First-principles data

| compound | symmetry | functional | result |
|---|---|---|---|
| rhombohedral gallium monotelluride | R3m, no. 160 | r²SCAN+rVV10 | r.m.s. amplitude of thermal vibration of Ga along the c-axis at T = 298 K 0.129 Å; rms vibrational amplitude of gallium in a direction perpendicular to c at 298 K 0.114 Å; r.m.s. amplitude of thermal vibration of Te along the c-axis at T = 298 K 0.127 Å; rms vibrational amplitude of tellurium in a direction perpendicular to c at 298 K 0.106 Å |
| cubic dicalcium silicide | - | DFT (r2SCAN) | average frequency weighted by the Ca partial VDOS 156 cm⁻¹; average frequency weighted by the Si partial VDOS 215 cm⁻¹ |